First-principles data

We ran HSE06-D3//r2SCAN+rVV10 on N2H4/Si(111):CH3, with each top-layer Si bonded to a single CH3 (non-dissociative adsorption, θ = 0.87 nm⁻²) (remark: not checked against measurements) and found that its binding energy to the surface (negative if bound) is -0.20 eV.
We ran RPBE-D3//r2SCAN+rVV10 on Si(nPr)(OMe)3 adsorbed on β-Si3N4(0001) with 6.0 NH2 and 6.0 NH per nm² (non-dissociative adsorption, θ = 0.67 nm⁻²) (remark: not checked against measurements) and found that its binding energy to the surface (negative if bound) is -0.77 eV.
When HCl adsorbed on silanol-terminated α-cristobalite SiO2(101), 4.9 single (non-geminal) silanols per nm² (non-dissociative adsorption, θ = 0.61 nm⁻²) is calculated with RPA+rSE@PBEsol//r2SCAN+rVV10 (remark: not checked against measurements), the binding energy to the surface (negative if bound) is -0.33 eV.
We ran RPBE-D3//r2SCAN+rVV10 on octafluorocyclobutane adsorbed on bare monoclinic HfO2(-111) (non-dissociative adsorption, θ = 0.76 nm⁻²) (remark: not checked against measurements) and found that its binding energy to the surface (negative if bound) is -0.22 eV.
We ran rev-vdW-DF2 on 3-hexyne adsorbed on Ru(0001), with a quarter layer of O in hcp hollows (2×2) (non-dissociative adsorption, θ = 0.99 nm⁻²) (remark: not checked against measurements) and found that its binding energy to the surface (negative if bound) is -2.94 eV.
We ran r2SCAN+rVV10 on SiCl3 adsorbed on hydroxylated α-Al2O3(0001) with 15.3 × 10¹⁴ bridging OH per cm² (non-dissociative adsorption, θ = 0.73 nm⁻²) (remark: not checked against measurements; a bond of the surface opens) and found that its binding energy to the surface (negative if bound) is -0.99 eV.